First-principles data

## H-covered AlN(0001)-2×2 with N adatoms, neutral Sb atom on N's site, periodic cell with a 1.00 nm² cross section
r2SCAN+rVV10 results
remark: includes a rearrangement of the surface
mean length of the Sb atom's bonds to the host (in an adatom's place): 2.72 Å
mean length of the Sb atom's bonds to the host (in the second atomic layer): 2.59 Å
mean length of the Sb atom's bonds to the host (in the fourth atomic layer): 2.52 Å